First-principles data

Ta2 Ti1 W1 (Fm-3m) (at the lattice parameters of Ta2WCu) was studied in DFT-PBEsol, where its density of states within about 0.2 eV of the Fermi level equals 1.340 states/eV per atom and its mean Fermi velocity equals 5.004 10⁵ m/s. Within DFT-r2SCAN, Hf1 Mo1 Sn1 (I4/mmm) is found to have a density of states within about 0.2 eV of the Fermi level of 0.661 states/eV per atom. B2 NiAl (Pm-3m) ([110], [001] shear strain component = +1.5%) was studied in MS-PBEl, where its density of states within about 0.2 eV of the Fermi level equals 0.413 states/eV per atom, its mean Fermi velocity equals 7.039 10⁵ m/s, its energy relative to the unstrained cell equals 1.167 meV/atom and its shear stress equals 2.105 GPa. Within SCAN+rVV10, Ge1 La2 Y1 (P4/mmm) is found to have a density of states within about 0.2 eV of the Fermi level of 1.089 states/eV per atom and a mean Fermi velocity of 3.612 10⁵ m/s.